When monoclinic ScNbO₄ (111̄) on top of monoclinic YTaO₄ (111̄) is calculated with r²SCAN+rVV10, the W_sep is 2.36 J/m2, the smallest cross-interface atomic separation is 1.97 Å and the interfacial dipole energy is 0.25 eV.
We ran r²SCAN+rVV10 on A15 W (110) on top of cubic NiAl (110) and found that its W_sep is 4.24 J/m2, its smallest cross-interface atomic separation is 2.42 Å and its work function difference (W minus NiAl) is -0.21 eV.